First-principles data

crystal	space group	case	theory	remark	result
SiO₂(101) (α-cristobalite, 4.9 single silanols/nm²)	-	loss peak (mostly the umbrella of CH3 bonded to Si) in the infrared difference spectrum (after less before, reacting groups only, field normal to the surface, 20 cm-1 line width) of the step O-SiMe3* + Si2Cl6 → O-Si(SiCl3)Cl2* + SiMe3Cl (earlier: SiMe3(NMe2) binds at O-H and loses NMe2 as HNMe2; SiCl3 = trichlorosilyl), 1.6 nm² cell	r2SCAN+rVV10	not checked against measurements; the product may have lower forms	IR intensity loss per cell (equivalent single line of the same peak height) 16 km/mol
amorphous In-Ga-Zn oxide (In:Ga:Zn = 2:1:3)	-	O atom (of a hydroxyl; neighbours Zn at 2.06 Å (which has 4 O), In at 2.17 Å (5 O), In at 2.50 Å (6 O); H at 0.985 Å; 0.98 Å from the defect) at two interstitial H from a split H2 (charge 0; as one H on metal and a hydroxyl; the metals nearest to either H are Zn at 1.7 Å, Zn at 1.8 Å, Zn at 2.2 Å, In at 2.6 Å and In at 2.8 Å)	LAK ΔSCF on r2SCAN geometries	a learned potential made the glass	ΔE_B(O 1s) with respect to the pristine-film O average 1.67 eV
clean (111) surface of rhodium	-	band of the bend of SiH bonded to three Rh (2 modes per cell) at the reacting site before the step SiH3* → SiH2* + H* (earlier: SiH4 dissociates at its bond to H), 1.0 nm² cell	rev-vdW-DF2	such values missed their lab check in r2SCAN+rVV10; two H had left the Si atom beforehand, which the equation doesn't show	ω_harm (intensity-weighted mean) 492 cm^-1
the second transition state in the aqueous cleavage of the Si-O bond of SiH(CH3)2-OSiH3 (a cluster model of a silylated oxide or low-k film) by HF2⁻	-	3 further explicit waters, etchant at 1 mol/L, associative path; at this point: Si-O breaks and H transfer	B3LYP-D4/C-PCM	-	Si–O distance to the leaving group 2.351 Å; magnitude of the imaginary vibrational frequency 72 cm^-1
In-Zn-O in the amorphous phase (In:Zn at. ratio 5:1)	-	O atom (bonded to 1 In and 2 Zn; 3.14 Å from the defect) at an O vacancy with one H 3.4 Å away (charge -1; as H on metal; the missing O was bonded to 3 In and 1 Zn; the metals nearest to the vacant site are In at 1.7 Å, In at 2.0 Å, In at 2.4 Å, In at 2.5 Å and Zn at 3.7 Å)	r2SCAN	not checked against measurements; a learned potential made the glass; the structure isn't a minimum in HSE06; it may ionize in a larger cell; metals trap two of the electrons, and in HSE06 such forms are almost never as stable as charge +1; without the cell's charged background, about 0.2 eV higher per unit of positive charge; with the core hole its sign may differ	initial-state O 1s core-level binding energy shift relative to the O average in the defect-free film 0.06 eV; initial-state O 1s core-level shift (CLS) from the same atom's binding energy in the pristine structure 0.36 eV
HfB₂	#191	C interstitial defect (Cᵢ), most stable site, C next to 2 B	r2SCAN	-	energy quantum of the softest of the three localised carbon vibrations with the host held fixed 61 meV; C vibrational energy ħω (middle of three modes, frozen host lattice) 61 meV; vibrational quantum hν of C in a rigid host (stiffest of three modes) 181 meV
SiC	#216	in tension along [210], other stresses relaxed	r2SCAN	-	Young's modulus E in the linear elastic regime 429 GPa
gaseous IrCp2	-	name: bis(cyclopentadienyl)iridium	G0W0@ωB97X-D3(BJ)//ωB97X-D3(BJ)	not checked against measurements	binding energy of occupied level 19 counted down from the HOMO, degenerate levels counted once 17.9 eV; binding energy of occupied level 20 counted down from the HOMO, degenerate levels counted once 22.4 eV; binding energy of occupied level 21 counted down from the HOMO, degenerate levels counted once 26.9 eV
interstitial hydrogen in amorphous tin zinc oxide (Sn:Zn = 1:2)	-	154-atom sample no. 1, Fermi level at the conduction band minimum, against ½H2	HSE06 (relaxed in HSE06)	a learned potential made the glass; not checked against measurements	lowest defect formation energy over all sites, charge state +1 -1.15 eV; minimum E_form over sites (q = -1, non-hydride structures omitted at q = -1) 0.33 eV
non-crystalline In–Ga–Zn oxide with [In]:[Ga]:[Zn] = 1:4:1	-	O atom (bonded to 2 Ga and 1 Zn; 1.61 Å from the defect) at interstitial H (charge +1; as a hydroxyl; nearest metals Zn at 2.5 Å, Ga at 2.5 Å, Ga at 2.6 Å, Zn at 2.6 Å and Ga at 2.7 Å)	r2SCAN	not checked against measurements; a learned potential made the glass; without the cell's charged background, about 0.2 eV higher per unit of positive charge; with the core hole its sign may differ	initial-state O 1s core-level binding energy shift relative to the O average in the defect-free film -0.10 eV; initial-state O 1s core-level shift (CLS) from the same atom's binding energy in the pristine structure 0.72 eV
2H-MoS2 (P63/mmc) with O on 2.08% of the S sites (7.7×10²⁰ cm⁻³)	-	bulk layered crystal, periodic array of neutral dopants, at the undoped r2SCAN+rVV10 lattice, no spin-orbit coupling	TASK on r2SCAN+rVV10 geometries	not checked against measurements	number of free carriers per dopant atom in the host bands 0.00
sublimation Ag3(C5BrF6N2)3(s) → Ag3(C5BrF6N2)3(g) (C5BrF6N2 has SMILES FC(F)(F)c1n[n-]c(C(F)(F)F)c1Br)	-	molecular crystal, space group Pbca, 8 formula units per primitive cell	rev-vdW-DF2	this method missed its lab check on differences between like compounds; this functional's sublimation energies depend on the pseudopotentials	sublimation energy at 0 K without ZPE 200.2 kJ mol⁻¹; sublimation enthalpy at 298 K from the static energy with a −2RT correction 195.3 kJ mol⁻¹; negative of the intermolecular lattice energy 211.5 kJ mol⁻¹; monomer relaxation energy E(optimized) − E(crystal geometry) -11.2 kJ mol⁻¹
amorphous In-Ga oxide (In:Ga = 1:1)	-	Ga atom (neighbours O at 1.80, 1.83, 1.84 and 2.00 Å; nearest metal Ga at 2.77 Å; 2.45 Å from the defect) at an O vacancy (charge +2; the missing O was bonded to 1 In and 2 Ga; nearest metals In at 2.2 Å, Ga at 2.4 Å, Ga at 2.8 Å, In at 2.9 Å and In at 3.4 Å)	LAK on r2SCAN geometries	such values missed their lab check; a learned potential made the glass; includes a lasting rearrangement of the glass	⁷¹Ga quadrupole coupling C_Q (eQV_zz/h) 35.2 MHz; η_Q 0.20
TiC	#225	Ge diffusion by exchange with a vacancy, on C's site, paired with a vacancy of C, rich limits set by the pure elements or spontaneous vacancies, ignoring other compounds	r2SCAN	this method missed its lab check; diffusion in real samples may be far faster	Q with thermal equilibrium vacancies (Ti-rich limit) 2.55 eV; Q with thermal equilibrium vacancies (C-rich limit) 3.36 eV
gaseous TeO2F	-	name: fluorodioxotellurium	binary-encounter-Bethe (BEB) theory on G0W0 levels//ωB97X-D3(BJ)	not checked against measurements	total electron impact ionisation cross-section at 100 eV 8.18 Å²; total electron impact ionisation cross-section at 200 eV 7.00 Å²; total electron impact ionisation cross-section at 500 eV 4.37 Å²; total electron impact ionisation cross-section at 1000 eV 2.71 Å²
HfO₂	#29	defect pair of N substituting for O and N substituting for O (NO–NO), charge -1, spin 1/2, on the O site with 3 Hf at a mean 2.10 Å and the O site with 4 Hf at a mean 2.18 Å, about C1 symmetry, nucleus: Hf with 6 O at 2.04 to 2.27 Å and 1 N at 2.17 Å, 2.17 Å from the atom with the most spin	r2SCAN on HSE06 geometries	this charge is never the stable one; the electron may be partly the host's own	N↑ − N↓ in the atom's Voronoi cell -0.007 electrons